DFT results

We ran r²SCAN on cubic palladium (Fm-3m) (shear plane (111), shear direction [-1-12], remaining stresses zero) (remark: a lower, probably false magnetic state was set aside; past the first instability in r2SCAN) and found that its change in volume when sheared to 10.5% strain is 0.4 %, its change in volume when sheared to 14% strain is 0.8 %, its change in volume when sheared to 17.5% strain is 1.3 %, its change in volume when sheared to 21% strain is 1.9 %, its change in volume when sheared to 21.9% strain is 2.1 % and its change in volume when sheared to 22.8% strain is 2.2 %.
When the reaction Mg(PF3)2* + 2 Cl* → Mg vacancy + MgCl2(PF3)2(g) at a top Mg atom (originally bonded to 5 Cl) on MgCl2 (10-14) surface (A = 1.56 nm² per surface cell) is calculated with HSE06-D3(BJ)//r²SCAN+rVV10 (remark: not checked against measurements; a state may be metastable), the ΔE_des of the etch product is 2.66 eV.
When the reaction O-H* + Nb(OEt)5 → O-Nb(OEt)4* + EtOH (first ligand exchange) on hydroxylated α-Al2O3(0001) with 15.3 bridging OH per nm² (lateral cell size 1.37 nm²) is calculated with rev-vdW-DF2//r²SCAN+rVV10 (remark: not checked against measurements), the adsorption energy prior to reaction (negative values indicate binding) is -1.82 eV, the final-state energy with the by-product desorbed, referenced to the isolated reactants is -0.39 eV, the reaction energy ΔE at the best site sampled, with reactants and products at infinite separation is -1.04 eV, the reaction energy from isolated reactants to adsorbed products (before desorption) is -1.85 eV and the ΔE for desorption of the volatile product is 1.47 eV.
We ran r²SCAN+rVV10//rev-vdW-DF2 on CH2C(O)CHCC* + O* → CHC(O)CHCC* + OH* on Rh(100) (remark: not checked against measurements) and found that its reaction energy at infinite separation of the adsorbed species is 0.36 eV.
We ran RPBE on cubic titanium(III) nitride (Fm-3m) (shear plane (111), shear direction [11-2], remaining stresses zero) (remark: past the first instability in r2SCAN) and found that its true (Cauchy) shear stress when sheared by 17.5% is 29.7 GPa, its true (Cauchy) shear stress when sheared by 21% is 33.7 GPa, its true (Cauchy) shear stress when sheared by 24.5% is 36.7 GPa, its true (Cauchy) shear stress when sheared by 28% is 38.7 GPa, its true (Cauchy) shear stress when sheared by 31.5% is 40.3 GPa and its true (Cauchy) shear stress when sheared by 35% is 41.6 GPa.
When the reaction H* + H* → H2(g) (recombinative desorption) at two bonded surface atoms (Ga-H and As-H) on otherwise bare In0.5Ga0.5As(110) (lateral cell area of 1.46 nm²) is calculated with transition-state theory on r²SCAN+rVV10 (remark: this method missed its lab check on barriers; a higher saddle may lie on the way; one random arrangement of the alloy), the log10 of the rate coefficient for crossing the barrier, in s⁻¹, at 400 °C is 3.8, the log10 of the rate coefficient for crossing the barrier, in s⁻¹, at 550 °C is 5.5 and the log10 of the rate coefficient for crossing the barrier, in s⁻¹, at 700 °C is 6.7.
When the reaction Cu(cod)* → Cu(cyclo[CH2CH2CHCHCH2CHCHCH])* + H* on Al/Cu-terminated η2-CuAl(001) (axes b < c < a) (cod: 1,5-cyclooctadiene) is calculated with harmonic transition-state theory on RPBE//rev-vdW-DF2 (remark: the barrier may be too low, as DFT didn't follow the whole path), the log10 of the forward rate coefficient in s⁻¹ at 200 °C is 3.4, the log10 of the forward rate coefficient in s⁻¹ at 300 °C is 5.2, the log10 of the forward rate coefficient in s⁻¹ at 400 °C is 6.4 and the log₁₀(k_−1/s⁻¹), reverse step, per site with θ = 1 for each reacting adsorbate, T = 300 °C is 5.7.
When the La-Sn pair (La_Hf–Sn_Hf) in monoclinic hafnium(IV) oxide (charge 0, spin 1/2, about C1 symmetry, nucleus: O with 3 Hf at 2.05 to 2.12 Å, 2.7 Å from the atom with the most spin) is calculated with HSE06, the principal component of A(¹⁷O) with the smallest absolute value is -0.84 MHz, the intermediate-magnitude principal value of the ¹⁷O hyperfine tensor is -1.00 MHz, the oxygen-17 hyperfine interaction tensor eigenvalue farthest from zero is -14.4 MHz and the core contribution to the ¹⁷O Fermi contact term is 3.57 MHz.
When the O-O pair (O_P–O_P) in indium monophosphide (charge +2, C2v symmetry, atom: one of the defect's two O, with 3 In as neighbours) is calculated with r²SCAN (remark: the structure may be metastable in r2SCAN), the maximum eigenvalue of the atom's 3×3 on-site Hessian block (all other atoms frozen) is 8.93 eV/Å², the on-site force constant along the intermediate principal axis (all other atoms fixed) is 8.24 eV/Å² and the self-force constant along the softest principal axis with the rest of the lattice frozen is 2.82 eV/Å².
When an O atom (bonded to 2 In and 1 Ga; 3.96 Å from the defect) at an O vacancy holding one H (charge +1; as H on metal; the missing O was bonded to 2 In and 2 Ga; nearest metals Ga at 1.9 Å, Ga at 2.4 Å, In at 2.4 Å, In at 2.8 Å and In at 3.4 Å) in a-In–Ga–Zn–O with cation ratio In:Ga:Zn = 2:3:1 is calculated with r²SCAN (remark: not checked against measurements; a learned potential made the glass; without the cell's charged background, about 0.2 eV higher per unit of positive charge; with the core hole its sign may differ), the O 1s binding energy shift in the initial-state approximation, relative to the O mean in the pristine film is 0.22 eV and the initial-state chemical shift of the O 1s XPS binding energy from the same atom's defect-free value is 0.19 eV.
We ran HSE06 on the F-Mg pair (F_O–Mg_Hf) in ordered Hf0.5Zr0.5O2 (Pc) (polar orthorhombic phase, Hf and Zr in alternate (001) planes, charge 0, spin 1/2, on the O site with 1 Hf and 2 Zr at a mean 2.11 Å, about C1 symmetry, nucleus: Mg with 6 O at 2.09 to 2.34 Å and 1 F at 2.28 Å, part of the defect, 2.1 Å from the atom with the most spin) (remark: this charge is never the stable one) and found that its e²qQ/h for ²⁵Mg is 8.71 MHz, its η is 0.21, its net unpaired spin inside the atomic Voronoi polyhedron is -0.005 electrons, its PAW-sphere s spin population of the atom is -0.001 electrons and its p contribution to the site's PAW-sphere spin magnetisation is -0.001 electrons.
We ran PBEsol on HSE06 geometries on the As-Zr pair (As_Si–Zr_Si) in alpha-quartz silicon(IV) oxide (charge 0, spin 1/2, about C1 symmetry, nucleus: As with 4 O at 1.72 to 1.86 Å, part of the defect and with the most spin) (remark: this charge is never the stable one) and found that its eQV_zz/h at the ⁷⁵As nucleus is -94.0 MHz and its net unpaired spin inside the atomic Voronoi polyhedron is 0.403 electrons.
We ran r²SCAN on an O atom (bonded to 3 Ga; 2.56 Å from the defect) at interstitial H (charge -1; as H on metal; nearest metals Zn at 1.7 Å, Ga at 1.8 Å, Zn at 2.6 Å, Ga at 2.7 Å and Zn at 2.7 Å) in gallium zinc oxide (amorphous, 1 Ga per 1 Zn) (remark: not checked against measurements; a learned potential made the glass; usually not the lowest form at this charge; without the cell's charged background, about 0.2 eV higher per unit of positive charge; with the core hole its sign may differ) and found that its O 1s binding energy shift in the initial-state approximation, relative to the O mean in the pristine film is 0.26 eV and its initial-state chemical shift of the O 1s XPS binding energy from the same atom's defect-free value is -0.31 eV.
When the reaction SiCl4* → SiCl3* + Cl* on Ni/Si-terminated NiSi(111) precovered with 1.9 dmap per nm² (1.54 nm² cell, dmap: 1-dimethylamino-2-propoxide) is calculated with harmonic transition-state theory on r²SCAN+rVV10//rev-vdW-DF2 (remark: the same calculation in rev-vdW-DF2 missed its lab check on clean surfaces' barriers; the layer has a lower arrangement that the search missed; DFT didn't follow the whole path; may be too fast, as any rise to the separated fragments isn't counted), the log10 of the forward rate coefficient in s⁻¹ at 200 °C is 9.4, the log10 of the forward rate coefficient in s⁻¹ at 300 °C is 9.9, the log10 of the forward rate coefficient in s⁻¹ at 400 °C is 10.2 and the log10 of the reactive sticking probability at 300 °C, assuming no blocking by the layer is -2.3.
We ran HSE06 on the Mg-vacancy pair (Mg_Ti–V_O) in rutile titanium(IV) oxide (P42/mnm) (charge +1, spin 1/2, about C1 symmetry, nucleus: Ti with 6 O at 1.82 to 2.24 Å, 2.24 Å from the atom with the most spin) (remark: this charge is never the stable one) and found that its principal titanium-47 hyperfine parameter closest to zero is 1.88 MHz, its intermediate-magnitude principal value of the ⁴⁷Ti hyperfine tensor is 2.11 MHz, its principal value of A(⁴⁷Ti) with the largest magnitude is 2.19 MHz and its core-polarization contribution to the ⁴⁷Ti isotropic hyperfine coupling is -0.61 MHz.
When W_Ir at the IrAl(110)/α-quartz SiO2(0001) coincidence interface with O-terminated SiO2 (Γ = 1/1.27 atoms/nm², 10:6 interface supercell, twisted by 0°, SiO2 lattice strained 1.4% and -0.6%) is calculated with RPBE (remark: not checked against measurements; an idealized interface, with no sites tried inside the SiO2; the partner has distorted), the solute segregation energy to the energetically preferred site from a substitutional site in bulk IrAl (negative if bound) is -2.88 eV.
When the Cu-vacancy pair (Cu_Zn–V_Zn) in zinc monoxide (total magnetic moment 2 μB for q = -1 and 1 μB for q = -2, metastable configuration at q = -1) is calculated with r²SCAN (remark: such values missed their lab check), the ΔE_rel at q = -1, initial geometry q = -2 is 0.37 eV, the S (q = -1, from the q = -2 geometry) is 10, the effective mode energy in charge state -1, one-dimensional -1/-2 configuration coordinate is 23 meV, the ΔE_rel at q = -2, initial geometry q = -1 is 0.45 eV, the S (q = -2, from the q = -1 geometry) is 13 and the effective mode energy in charge state -2, one-dimensional -1/-2 configuration coordinate is 25 meV.
When HF attack on a Sc(OH)2(H2O)-NHSc(OH)2(H2O) cluster representing ScN with Sc–N bond rupture in aqueous medium (3 additional explicit waters, etchant concentration 1 mol/L, via initial coordination of the entering group to the metal) is calculated with ωB97M-V/SMD//B3LYP-D4 (remark: this method missed its lab check; includes the metal's uptake of water; the metal may hold too few waters; forms with a further bridge, which can be much lower, were left out), the relative Gibbs energy of TS1 (Sc-F formation, 25 °C, separated reactants taken as zero) is -65.4 kJ/mol, the Gibbs free energy of TS2 (Sc–N bond cleavage with H transfer) relative to the separated reactants at 25 °C is -66.7 kJ/mol and the product-complex free energy at 25 °C, referenced to the free reactants is -179.2 kJ/mol.
We ran r²SCAN on a He interstitial (He_i) in tetragonal dititanium nitride (P42/mnm) (most stable site without zero-point energy, He next to 4 Ti and 1 N, He taken from He gas) (remark: not checked against measurements) and found that its solution energy without ZPE correction is 3.13 eV.
When the aqueous cleavage of the Si-Si bond of SiF3-SiH3 (a cluster model of silicon) by HF2⁻ with NH4⁺ (3 further explicit waters, etchant at 1 mol/L, its parts already together, associative path) is calculated with r²SCAN-D4/SMD//B3LYP-D4 (remark: this method missed its lab check), the free energy of TS1 (Si–F formation with H transfer) relative to the isolated reactants at 25 °C is 20.0 kJ/mol, the Gibbs free energy of the first intermediate (adduct) relative to the separated reactants at 25 °C is -12.4 kJ/mol, the G(TS2) − G(separated reactants) for the Si–F bond-forming and H-transfer step at 25 °C is 7.5 kJ/mol, the relative free energy at 25 °C of the adduct formed as the second intermediate, with the sum of the isolated reactants set to zero is -8.0 kJ/mol, the Gibbs energy of the third transition state relative to the separated reactants (Si-Si breaks and H transfer, 25 °C) is 40.4 kJ/mol and the product-complex free energy at 25 °C, referenced to the free reactants is -148.2 kJ/mol.
We ran r²SCAN+rVV10 on P42/nmc-phase HfO2 with 3.12% Sr cation substitution, charge-compensated by vacancies on 1.56% of O sites, plus uncompensated vacancies on another 3.12% of O sites (zero stress, one Hf31SrO61 special quasirandom structure (SQS)) (remark: not checked against measurements; the tetragonal cell is distorted, and is tetragonal only on average) and found that its VRH bulk modulus is 213 GPa and its VRH shear modulus is 84 GPa.
When an O atom (bonded to 3 In; 3.39 Å from the defect) at interstitial H (charge +1; as a hydroxyl; nearest metals Ga at 2.3 Å, In at 2.7 Å, Ga at 3.1 Å, In at 3.3 Å and Ga at 3.3 Å) in amorphous In-Ga oxide (In:Ga = 1:2) is calculated with LAK on r²SCAN geometries (remark: such values missed their lab check; a learned potential made the glass), the electric quadrupole coupling constant C_Q of the O-17 nucleus is 4.11 MHz.
We ran LAK ΔSCF on r²SCAN geometries on the metal atom (of those within 4 Å) whose 1s level changes most at interstitial H (charge +1) in a-In–Ga–Zn–O with cation ratio In:Ga:Zn = 1:2:1 (remark: not checked against measurements; a learned potential made the glass; without the cell's charged background, about 0.2 eV higher per unit of positive charge; some sites include a lasting rearrangement of the glass) and found that its lowest In 3d binding energy shift among 10 In sites with respect to the In average in the defect-free film is 0.08 eV, its XPS binding-energy shift of In 3d from the indium average in the defect-free film (highest value among 10 sites where the probed atom is In) is 1.05 eV, its average In 3d binding energy shift of the 4 In atoms coordinated by 5 O, with respect to the In average in the defect-free film is 0.68 eV, its average In 3d binding energy shift of the 5 In atoms coordinated by 6 O, with respect to the In average in the defect-free film is 0.20 eV, its avg. ΔBE(Zn 2p) (13 Zn sites, vs. mean Zn BE of the defect-free film) is 0.28 eV and its lowest Zn 2p binding energy shift among 13 Zn sites with respect to the Zn average in the defect-free film is -0.41 eV.
When an In atom (bonded to 5 O at 2.09 to 2.17 Å) in amorphous In-Ga oxide (In:Ga = 3:1) (defect-free, quenched sample 7) is calculated with r²SCAN (remark: such values missed their lab check, which had only other elements; a learned potential made the glass), the C_Q (e²qQ/h) of ¹¹⁵In is 186 MHz and the quadrupole asymmetry parameter η is 0.55.
We ran ωB97M-V/SMD//B3LYP-D4 on HF attack on a Si(OH)F2-OSiH3 cluster representing SiO2 with Si–O bond rupture in aqueous medium (associative pathway, 6 additional explicit waters, etchant concentration 1 mol/L) (remark: this method missed its lab check) and found that its Gibbs energy change ΔG for forming the prereaction complex from the separated reactants at 25 °C is 19.8 kJ/mol, its relative Gibbs energy of TS1 (Si-F formation, 25 °C, separated reactants taken as zero) is 29.0 kJ/mol, its Gibbs free energy of the first intermediate (adduct) relative to the separated reactants at 25 °C is 0.2 kJ/mol, its relative free energy at 25 °C of the adduct formed as the second intermediate, with the sum of the isolated reactants set to zero is 28.1 kJ/mol, its ΔG(separated reactants → Si-O cleavage TS3) at 25 °C is 35.7 kJ/mol and its product-complex free energy at 25 °C, referenced to the free reactants is 16.9 kJ/mol.
When a N-for-O substitution (N_O) in magnesium monoxide (total magnetization (μB): 2 for q = +1, 1 for q = 0) is calculated with DD-r²SCAN (remark: such values missed their lab check), the 0 K emission peak width (FWHM) for capture of a CBM electron by the +1 charge state is 0.72 eV and the free-to-bound emission linewidth at 0 K (hole capture in charge state 0) is 0.66 eV.
When a primary B recoil in boron nitride (hexagonal BN structure, bonded to 3 N, 192-atom cell at 0 K, at r2SCAN+rVV10's lattice, kicked about 3° off [0001], 88° from pointing at a bonded neighbour, on a line that passes 0.2 Å from the N atom 3.2 Å ahead, one trajectory after a recoil of 39.1 eV) is calculated with PBEsol on r²SCAN geometries (remark: not checked against measurements), the stored energy of the relaxed damage is 8.77 eV.
When an O atom (of a hydroxyl; neighbours Ga at 1.93 Å (which has 4 O), Zn at 2.13 Å (4 O), Zn at 2.19 Å (4 O); H at 0.993 Å; 0.99 Å from the defect) at interstitial H (charge +1; as a hydroxyl; nearest metals Zn at 2.4 Å, Ga at 2.5 Å, Zn at 2.6 Å, Ga at 2.6 Å and Zn at 2.8 Å) in gallium zinc oxide (amorphous, 1 Ga per 5 Zn) is calculated with r²SCAN with half a core hole (remark: such values missed their lab check; a learned potential made the glass), the O K-edge absorption onset shift relative to the same atom without the defect is 2.16 eV and the O K-edge NEXAFS centroid shift referenced to the same atom without the defect is 1.13 eV.
When a free-standing HfO2 slab (parent phase: polar orthorhombic Pca21, orientation: (010), cation layers: 6) (polar axis c, 2×1 cell, bare, doped with 2 La for Hf and 1 O vacancy per 53 Å² cell, dopants in the second cation layer at the face with the higher vacuum level before doping) is calculated with r²SCAN+rVV10 (remark: not checked against measurements), the mean effective co-ordination number of lanthanum is 7.15, the average La bond length is 2.452 Å, the mean La Bader charge is 2.19 e, the La–La NN distance is 4.76 Å, the distance from the O vacancy to the nearest La atom is 2.01 Å and the mean change of the bond vectors well away from the dopants is 0.07 Å.
When silicon on the carbon sublattice at a threading edge dislocation with b = 1/3⟨11-20⟩ in hexagonal carborundum (P63mc) (4H, Burgers vector b = 1/3⟨11-20⟩, dislocation line ∥ [0001], (1-100) glide plane, most stable core found, one defect every 10.1 Å along the dislocation) is calculated with r²SCAN, the nearest-neighbour distance of Si in the bulk, charge state 0 is 2.15 Å, the Lowdin charge of Si, bulk defect in charge state 0 is -0.21 e and the defect-induced volume change upon relaxation in the bulk, charge 0 is 15.7 Å³.
We ran rev-vdW-DF2 on CH2* on PF3-precovered Mo(110), 3.6 PF3 nm⁻² (lateral cell area: 1.12 nm²) and found that its net atoms-in-molecules (AIM) charge of the adsorbate is -0.72 e, its ΔΦ_ads is 0.10 eV and its harmonic ν_max of the adsorbate is 2942 cm^-1.
When hexagonal moly disilicide (P6222) (C40-type, sheared along [-12-10] on the (0001) plane, remaining stresses relaxed to zero) is calculated with r²SCAN (remark: treated as a metal, though r2SCAN gives it a small gap), the frequency of the softest zone-centre optical mode under 19.8% shear strain (negative values denote imaginary modes) is 3.67 THz.